Simulation summary

Compound; Symmetry; Functional; ΔHf [eV per atom]; experimental value
Fe3O4; Pm; r²SCAN+U; -1.64; Fe3O4 (Fd-3m): formation enthalpy -1118.4 kJ/mol, or -1.6559 eV/atom
Cu5InSe4; P6_3/mmc; r²SCAN+rVV10; -0.20; -
Ca2OSe; P4/nmm; r²SCAN; -2.70; -
TbInZrS5; P2_1/c; r²SCAN; -1.64; -
Ni2PdSnO5; Cm; r²SCAN+U+rVV10; -1.12; -
Ba3YN3; Cmc2_1; r²SCAN; -0.92; -
CuMnOSe; P2/c; r²SCAN+rVV10; -1.00; -
Co5SiP2; I-4m2; r²SCAN+rVV10; -0.23; -
ScSb3S6; Cmc2_1; r²SCAN+rVV10; -0.79; -
Sr2Fe2As3P; Pm; r²SCAN; -0.79; -
SrCaHf2O6; Cmcm; r²SCAN; -3.64; -
Zr2SiN4; I4_1/amd; r²SCAN; -1.48; -
BaZrWN4; C2/c; r²SCAN; -1.26; -
WCu; P4/nmm; r²SCAN; 0.28; -
Ti4O3N2; C2; r²SCAN; -2.61; -
Al2SiO5; Cmcm; HSE; -2.96; Al2SiO5 (sillimanite, Pnma): formation enthalpy -2587.8 kJ/mol (298 K)